DFT results

compound, system, method, Ge-H distance at the transition state (a bond that the reaction forms) [Å], Si-H distance at the transition state (a bond that the reaction breaks) [Å]
H-saturated Si(001)-(2×1) surface, "reaction GeH3(g) + H* → GeH4(g) (abstraction by a radical) at a surface Si atom, in-plane supercell area of 2.36 nm²", r2SCAN+rVV10, 2.09, 1.58